Calculated properties

monoclinic PdIrCo2 (space group No. 11) / r²SCAN / density of states within about 0.2 eV of the Fermi level 0.797 states/eV per atom / spin polarisation near the Fermi level -47.52 % / largest spin moment on one atom 2.156 μB
CrPt4Ag3 (space group I4/mmm) / GGA-PBEsol / density of states within about 0.2 eV of the Fermi level 0.640 states/eV per atom / spin polarisation near the Fermi level 19.99 % / largest spin moment on one atom 2.696 μB